1. A15 Zr3Au: DFT-PBEsol mass density 9.665 g/cc, average nearest-neighbor distance 2.804 angstrom, unit cell dimension a 5.448 angstrom, avg. NN distance at the Au site (12 neighbors) 3.046 angstrom; vs observed: a = 5.482 Å (A15)
2. Cu2Cd3Sn3O8 [P4mm]: PBE+D3(BJ) cell volume per atom 14.1 A^3/atom
3. brookite titania [Pbca], biaxial ε∥ = +0.5%, (001) plane: Buckingham (force field) strain energy 0.486 meV per atom, direction-averaged in-plane stress σip (positive for tension) 1.461 GPa
4. HfPd2Te4Se2 [P3m1]: PBE+D3(BJ) DOS near EF (about ±0.2 eV) 0.483 states/eV per atom